Simulation summary

MgAl2SnO6 (P-3m1) by PBE+D3(BJ) (remark: doubtful: the gap is so narrow that the bands may be crossed or inverted) -> computed E_gap 0.0 eV
GaAlSeS (P3m1), +2.4% (0001) biaxial strain by GW (G0W0 from PBE) -> computed direct gap Eg,dir 2.160 eV
SnSi5C6 (Cm) by PET-OMAD-S+D3(BJ) (machine-learned potential) -> B0 203 GPa
ZrPtSe4 (P2/m), under 0.5 GPa pressure by r2SCAN+D3(BJ) -> unit-cell edge length a 6.000 angstrom, b 3.754 angstrom, lattice constant c 6.139 angstrom, theoretical density 7.239 g/cm3, nearest-neighbor distance averaged over all atoms 2.572 angstrom, distance from selenium to the closest atom in its first coordination shell 2.539 angstrom
Mg2ZrO4 (Fd-3m) by r2SCAN -> cell volume per atom 11 Å3/atom
1T-MnTe2 by r2SCAN (remark: doubtful: it includes the strain energy of another functional's geometry) -> E_f -0.4 eV/atom; vs experiment: MnTe2 (Pa-3): formation enthalpy -30 kcal/mol, or -0.434 eV/atom (298 K)
SrCaTi2O6 (I-42m), -1.5% (001) biaxial strain by PBEsol -> E_strain 5.314 meV atom⁻¹, mean in-plane normal stress in the tension-positive convention -4.943 GPa
FeCo2Ni4Cu (Pmm2) by vdW-DF2 -> DOS near EF (about ±0.2 eV) 0.847 states/eV per atom, spin polarisation in the vicinity of the Fermi level -65.25 %, highest spin moment of any atom 2.616 Bohr magnetons
delta′-NbN (P63/mmc), -1% (0001) biaxial strain by PBE -> frequency of the lowest Γ-point optical mode (negative values denote imaginary frequencies) 172.8 1/cm
Sr2RuSnO6 (C2/m) by PBE -> DOS near EF (about ±0.2 eV) 0.480 states/eV per atom, spin polarisation in the vicinity of the Fermi level -99.88 %, highest spin moment of any atom 1.450 Bohr magnetons
Ca3SiO (Imma), +2% biaxial strain in the (001) plane by PBE -> E_strain 6.403 meV atom⁻¹, mean in-plane normal stress in the tension-positive convention 2.451 GPa
A7 Sb by PBEsol (remark: doubtful) -> DOS near EF (about ±0.2 eV) 0.086 states/eV per atom